Computed values

Si(100)-(2×1), with one NH2 and one H on each dimer, and every NH2 on the same side of the row, recoil ejection of H from the surface, momentum imparted along the outward normal to the topmost atom, H, held to the surface by 1 H-N bond, 1.18 nm² surface cell at 0 K by HSE06 on r2SCAN geometries (remark: the same calculation in r2SCAN missed its lab check on differences between elements' cohesive energies) -> unrelaxed binding energy of H (cost of removal as a neutral atom, all atoms fixed) 4.78 eV
the gas-phase dissociation GeMe3(vinyl) → GeMe3 + C2H3 by B2GP-PLYP-D3(BJ)//ωB97X-D3(BJ) (remark: not checked against measurements) -> bond dissociation energy at 0 K 3.80 eV
COOH adsorbed on the Al/Ni-terminated NiAl(110) surface by RPBE//rev-vdW-DF2 (remark: the same calculation in rev-vdW-DF2 missed its lab check) -> E_form (ref. H2O(g), CH4(g), H2(g)) 2.17 eV
amorphous SiO2 with one OH group to six Si (modelled as Si36O75H6), reaction Si-O + HF → Si-F + H-O of one molecule with one Si-O bond, at one 1.61 Å bond picked for a low transition state, with the attacked Si bonded to 4 O, and the leaving O to 2 Si at an angle of 130° to the bond by PBE0-D3(BJ) on r2SCAN+rVV10 geometries (remark: not checked against measurements; the glass is a bond-switching model) -> pre-reactive complex energy relative to the separated reactants (free molecule and empty glass) -0.43 eV
Ru(0001) with a quarter monolayer of atomic oxygen adsorbed at hcp hollows in a (2×2) arrangement, Si atom (bonded to 3 H and N, and to Ru of the surface) of intact adsorbed SiH3(NiPr2), adsorbed at a surface density of 0.99 × 10¹⁴ per cm² by r2SCAN ΔSCF on r2SCAN+rVV10 geometries (remark: its lab check passed, but had no case like this; at best metastable, as a reacted form is lower) -> Fermi-referenced Si 2p3/2 XPS binding energy calibrated to a single measured peak 100.53 eV
pair of neutral Sc and Re atoms in vacuum, lowest state found, E(AB) − E(A) − E(B) by scalar-relativistic CCSD(T) (remark: not checked against measurements; lacks spin-orbit coupling, which matters here) -> pair potential V(r) at r = 1.6 Å 4.263 eV, pair potential V(r) at r = 2 Å -0.785 eV
argutite (germanium dioxide), magnesium dopant on a germanium site (MgGe) by r2SCAN with HSE06 band edges + a polaron self-interaction correction (remark: the host's gap may be too narrow) -> E(-/2-) - E_VBM 1.32 eV, E_CBM - E(-/2-) 2.43 eV
substitutional Co impurity at a lattice site 4.7 Å beneath the (111) surface of Al by rev-vdW-DF2 (remark: this method missed its lab check on pure metals; a lower magnetic state may have been missed) -> substitutional incorporation energy of Co from its ferromagnetic elemental solid, with the displaced Al placed in solid Al -0.52 eV
pristine Mo(110), reaction [C4H9S]* + TaCl5 → Cl* + [C4H9S]TaCl4 at a full inhibitor layer of butanethiol (bound by BuSH → C4H9S* + ½ H2; 5.9 per nm²), lateral cell area: 1.54 nm² by rev-vdW-DF2//r2SCAN+rVV10 (remark: not checked against measurements; the separated products may be too high) -> overall energy change of reaction from isolated reactants to isolated products 0.92 eV
clean Si(001)-2×1, with one Sn atom in the nearest like top site that isn't bonded to the site, reaction Si2H6(g) → Si2H5* + H* (dissociative adsorption) at the two atoms of one dimer (bare Si and bare Si), 2.36 nm² cell by transition-state theory on r2SCAN+rVV10 (remark: this method missed its lab check on barriers) -> decadic logarithm of the rate per available site in 1/s, from the gas phase over the barrier, at 1 Torr and 400 °C 3.8, decadic logarithm of the rate per available site in 1/s, from the gas phase over the barrier, at 1 Torr and 600 °C 3.2, decadic logarithm of the rate per available site in 1/s, from the gas phase over the barrier, at 1 Torr and 800 °C 2.9, decadic logarithm of the rate per available site in 1/s, from the gas phase over the barrier, at 1 Torr and 1000 °C 2.7, log₁₀ of the first-order rate constant for reaction from the adsorbed state, in s⁻¹, at 400 °C 10.1, log₁₀ of the first-order rate constant for reaction from the adsorbed state, in s⁻¹, at 600 °C 10.4
[CH3][N]1[SiH]2[N]([CH3])[C]12[CH3] adsorbed on Co(0001) by detailed balance with unit sticking on optB88-vdW//rev-vdW-DF2 (remark: the same calculation in rev-vdW-DF2 missed its lab check on binding energies; some starts fell apart, so it may be short-lived) -> log10 of the desorption rate constant in s⁻¹ at 200 °C -17.3, log10 of the desorption rate constant in s⁻¹ at 300 °C -11.2, log10 of the desorption rate constant in s⁻¹ at 400 °C -7.0
gas-phase ion-pair formation e⁻ + MoO2(acac)2 → MoO2(acac)⁺ + acac⁻ + e⁻, acac: acetylacetonato by B2GP-PLYP-D3(BJ)//ωB97X-D3(BJ) (remark: not checked against measurements) -> thermodynamic threshold energy at 0 K 7.65 eV